First-principles data

HSE06 run on Ga5InP5As [P3m1], As_In (q = 0) defect, supercell size: 48 atoms finished: calculated width of the largest electronic gap close to EF = 0.791 eV, calculated HOMO-LUMO energy gap ΔEHL = 0.791 eV